Calculated properties

WMo3S8 (space group Pmm2)
functional: DFT-LDA
harmonic mean of the directional hole effective masses: 0.751 mₑ

Ba2FeTaO6 (space group Fm-3m)
functional: PBE+U
net spin moment: 0.00 μB per atom

CdTiPAs (space group R3m), +2% biaxial strain in the (0001) plane
functional: DFT-LDA
strain energy: 5.299 meV atom⁻¹
⟨σ∥⟩ (tension positive): 1.931 GPa

InF3 (space group R-3c)
functional: HSE06@PBE
calculated bandgap energy: 6.36 eV
experiment: band gap 8.2 eV

InAlZnO4 (space group R3m), +2% biaxial strain in the (0001) plane, other dimensions held
functional: SevenNet-0 (machine-learned potential)
strain energy: 9.990 meV atom⁻¹
⟨σ∥⟩ (tension positive): 6.571 GPa

GaAlNP (space group R3m), at 8 GPa
functional: PET-MAD-S 1.6 (machine-learned potential)
V/N: 14.5 Å³ per atom

AgCuIn (space group I4mm)
functional: SCAN
remark: doubtful: it includes the strain energy of another functional's geometry
ΔHf: 0.05 eV atom⁻¹

RuCoNiGe6 (space group C2)
functional: MACE-MPA-0 (machine-learned potential)
V/N: 16.1 Å³ per atom

HfTi2NbSi4 (space group Pmmm), -2.4% biaxial strain in the (001) plane
functional: r2SCAN meta-GGA
distance from niobium to the furthest atom in its first coordination sphere: 2.910 Å
strain perpendicular to the (001) plane: 2.394 %

ZrTiSeS3O2, 2D sheet
functional: HSE06 hybrid DFT
remark: doubtful
E_vac − E_CBM: 4.15 eV

B6N5As (space group R32)
functional: DFT-LDA
calculated bandgap energy: 1.58 eV

HfTe5, 2D sheet, -1.5% biaxial strain in its plane
functional: r2SCAN meta-GGA
average nearest-neighbor distance ⟨dNN⟩: 2.887 Å
z_max − z_min of the atomic positions: 5.345 Å
d_min(Hf–first shell): 2.940 Å
distance from hafnium to the furthest atom in its first coordination sphere: 2.982 Å